Calculated properties

* Si11C (P-4m2), neutral Si vacancy (site 5 of 6), 48-atom cell: GGA-PBEsol density of states N(E) averaged over approximately EF ± 0.4 eV 0.167 states/eV per atom
* CaW2B6 (Immm), neutral Ca_{W}, 27-atom supercell: HISS density of states N(E) averaged over approximately EF ± 0.4 eV 0.179 states/eV per atom